DFT results

According to r2SCAN+rVV10, the reaction Ga(CH3)3(g) → Ga(CH3)2* + CH3* (dissociative adsorption; Ga(CH3)2 goes to the As atom and CH3 to the Ga atom) at two bonded surface atoms (bare Ga and bare As) on GaAs (111)A (clean, 2x2 reconstruction) (surface supercell of 1.66 nm²) has a d_Ga-As (new bond, final state) of 2.52 Å and a d_C-Ga (new bond, final state) of 1.98 Å.